Simulation summary

According to DFT (r2SCAN), an O atom (bonded to 2 In and 2 Zn; 2.91 Å from the defect) at an O vacancy (charge 0; the missing O was bonded to 1 In, 1 Ga and 1 Zn; nearest metals Ga at 1.6 Å, Zn at 1.7 Å, In at 2.3 Å, In at 3.0 Å and Zn at 3.1 Å) in amorphous In-Ga-Zn oxide (In:Ga:Zn = 4:2:3) (remark: such values missed their lab check; a learned potential made the glass) has a quadrupole coupling C_Q of ¹⁷O of 3.13 MHz and a field-gradient asymmetry η of 0.65.
At the rev-vdW-DF2 on r2SCAN+rVV10 geometries level, one NH3 molecule in a-C:H network whose H atomic fraction is 36% (represented by C₉₆H₅₄) (at one supercell's bottleneck, with a closest H–H contact of 1.65 Å and its centre 1.77 Å from the nearest atom of the empty host) (remark: not checked against measurements; the glass is a bond-switching model; for the intact gas, which may also react with the glass) shows a barrier to permeation (highest point of the easiest path through the glass, relative to the free gas) of 1.33 eV and a barrier to diffusion (highest point of the easiest path through the glass, relative to the lowest site) of 1.79 eV.